First-principles data

[PBEsol] BaGeAs, (112̄0)-cut slab, approximately 9 Å thick: DOS within ~0.2 eV of E_F = 0.373 states/eV per atom
[vdW-DF3-opt1] orthorhombic NbNi₂ [Cmcm]: DOS within ~0.2 eV of E_F = 0.723 states/eV per atom